First-principles data

- antiperovskite Ca₃PN [Pnma], La-on-Ca substitution: the study of a defect in HSE06 (with r²SCAN's lattice and size correction) La donor level below the conduction band minimum (HSE06) 0.07 eV, deepest defect level from the nearest band edge (HSE06) 0.07 eV
- Ca2 Cd1 O3 [Fddd], La-on-Ca substitution: a hydrogen-like model (on r²SCAN's band mass) (remark: a hydrogen-like estimate) La donor level below the conduction band minimum (HSE06) 0.02 eV, deepest defect level from the nearest band edge (HSE06) 0.02 eV
- Sr2CaO3 [C2/m], La on Sr's site: the study of a defect in HSE06 (with r²SCAN+rVV10's lattice and size correction) La donor level below the conduction band minimum (HSE06) 0.14 eV, deepest defect level from the nearest band edge (HSE06) 0.14 eV